Q: What does DFT (PBEsol) give for Na2PdH6 (space group Fm-3m, cubic) (+3% [001] uniaxial strain)?
A: The strain-induced change in total energy is 1.034 meV/atom and the σ_uniaxial (tensile > 0) is 1.062 GPa.

Task: estimate the r2SCAN meta-GGA result for Ti3NiPd2Ge3 (space group Amm2, orthorhombic) (+4.5% [100] uniaxial strain).
Answer: lattice parameter a 3.893 Å, b lattice parameter 11.18 Å, lattice parameter c 6.270 Å, density 7.704 g/cm3, ⟨d_NN⟩ 2.479 Å and shortest Pd–X distance (X in the first shell) 2.460 Å

Task: estimate the PBEsol+DMFT result for IrRhZnAl (space group F-43m, cubic).
Answer: theoretical bandgap energy 0.0 eV

Task: estimate the vdW-DF2 result for Zr2RuIn (space group P4/mmm) (at 16 GPa) (remark: without LO-TO splitting).
Answer: ω_max(Γ) 219 1/cm